monoclinic Cs3ScBr6 (space group P21/c, monoclinic) / hybrid DFT (HSE06) / calculated VBM–CBM gap: 4.80 eV
BaMg2(SO4)3 (space group R-3c) / DD-r²SCANH with spin-orbit coupling / calculated VBM–CBM gap: 9.85 eV